DFT results

| crystal | symmetry | case | functional | result |
|---|---|---|---|---|
| TaNb₂CN₂ | P3m1, No. 156 | neutral tantalum antisite on the niobium site (next to 6 N), 24-atom cell, μi = μi(pure element) | r2SCAN | formation energy E_f 0.06 eV |
| antifluorite dilithium sulfide | Fm3̄m, No. 225 | chlorine on the sulfur site, x_Cl = 12.5% | LDA | computed widest DOS gap near the Fermi level EF 2.791 eV; computed energy gap between occupied and unoccupied states 0.000 eV |